Calculated properties

Calculations on electron carriers in SnCdAg2Te4 (I-42m, tetragonal) with r2SCAN+SOC (remark: The undoped crystal's own electrons and holes change the coefficient by 10 μV/K or more up to 10¹⁸ per cm³ at 300 K, up to 10¹⁹ at 600 K and up to 10¹⁹ at 900 K, and the second set's often at heavier doping and lower temperature too. Those values hang on the gap, and on giving electrons and holes the same relaxation time. r2SCAN usually makes a gap too narrow. HSE06 gives these bands a gap of 0.38 eV) yield a Seebeck coefficient at 900 K and a carrier concentration of 1e+18 cm⁻³ of -73 μV/K, a Seebeck coefficient at 900 K and a carrier concentration of 1e+19 cm⁻³ of -116 μV/K and a Seebeck coefficient at 900 K and a carrier concentration of 1e+20 cm⁻³ of -151 μV/K.